First-principles data

| crystal | symmetry | case | theory | strain energy per atom [meV per atom] | stress along the uniaxial loading direction (positive for tension) [GPa] |
|---|---|---|---|---|---|
| ordered Ga0.75Al0.25N | P3m1 | uniaxial [0001] strain of +2%, laterally clamped | PET-OMat-S (machine-learned potential) | 5.000 | 6.963 |